Calculated properties

- MnFeAl4N6 [R3m]: r2SCAN, for the best-conducting or the mean polarisation (remark: above a zero of ε1 at 0.57 eV that is too damped to count) lowest plasmon energy ħω_p (highest-conductivity or averaged polarization) 21.60 eV
- FeCo2Si6 [P-3m1, trigonal]: r2SCAN, for the best-conducting or the mean polarisation (remark: above a zero of ε1 at 2.15 eV that is too damped to count) lowest plasmon energy ħω_p (highest-conductivity or averaged polarization) 21.51 eV
- AlTi4N5 [I4/mmm, tetragonal]: r2SCAN, for the best-conducting or the mean polarisation (remark: above a zero of ε1 at 2.64 eV that is too damped to count) lowest plasmon energy ħω_p (highest-conductivity or averaged polarization) 12.65 eV
- Na5Ge3 [P6_3/mcm, hexagonal]: r2SCAN, for the best-conducting or the mean polarisation lowest plasmon energy ħω_p (highest-conductivity or averaged polarization) 10.44 eV
- Ge2S3 [P6_3/mmc, hexagonal]: r2SCAN, for the best-conducting or the mean polarisation lowest plasmon energy ħω_p (highest-conductivity or averaged polarization) 1.34 eV
- Li4ScTi3O8 [P-4m2, tetragonal]: r2SCAN, for the best-conducting or the mean polarisation lowest plasmon energy ħω_p (highest-conductivity or averaged polarization) 2.08 eV
- Na2SnBi [P4/mmm, tetragonal]: r2SCAN+rVV10, for the best-conducting or the mean polarisation lowest plasmon energy ħω_p (highest-conductivity or averaged polarization) 3.58 eV
- TaSe2 [R-3m, rhombohedral]: r2SCAN, for the best-conducting or the mean polarisation (remark: above a zero of ε1 at 2.40 eV that is too damped to count) lowest plasmon energy ħω_p (highest-conductivity or averaged polarization) 9.10 eV
- MgCu3 [Pm-3m]: r2SCAN, for the best-conducting or the mean polarisation lowest plasmon energy ħω_p (highest-conductivity or averaged polarization) 9.91 eV
- La4Nb4W5O27 [P4/mmm, tetragonal], wavelength: 633, thickness: 10: r2SCAN, for the best-conducting or the mean polarisation lowest plasmon energy ħω_p (highest-conductivity or averaged polarization) 2.00 eV
- MgZr3Ni8 [R3m, rhombohedral]: r2SCAN, for the best-conducting or the mean polarisation (remark: above a zero of ε1 at 0.53 eV that is too damped to count) lowest plasmon energy ħω_p (highest-conductivity or averaged polarization) 15.15 eV
- Ba2SrLaZr2Ti2N8 [P4mm]: r2SCAN+rVV10, for the best-conducting or the mean polarisation lowest plasmon energy ħω_p (highest-conductivity or averaged polarization) 1.00 eV